* Ti3Cu in Fm-3m, on the lattice of Ti3Ir: HSE06 (remark: doubtful: the cells may be in different spin or electronic states, so their differences needn't come from the stated change) net moment 1.25 μB per atom
* rhombohedral BaBiO3 in R-3, +1.5% biaxial strain in the (11-20) plane: r²SCAN (remark: doubtful: the cells may differ in a second way, such as a distortion that only some of them made, so their differences needn't come from the stated change) calculated smallest direct gap 1.276 eV
* ZnPbP2 in #115: PBEsol lowest optical phonon at the zone centre (negative if imaginary) 62.65 cm⁻¹
* MnCo2Pt in #123: HISS calculated band gap 0.00 eV
* K2LiTlI4 in P2/m: PBEsol energy of formation -1.31 eV per atom
* Na2Mg2AsSb in P4mm: N12 mean electron mass 0.13 electron masses
* Ta2NbRu in #123, biaxially strained by -2.25% in the (100) plane: HSEsol+SOC volume 15.8 Å³ per atom
* GaAl2PAs2 in #119: PBEsol volume 22.0 Å³ per atom